Computed values

## monoclinic In$_3$Se$_4$ in C2/m, No. 12
r²SCAN+D3(BJ) results
D(E) averaged from about 0.4 eV below to about 0.4 eV above E$_F$: 0.166 states/eV per atom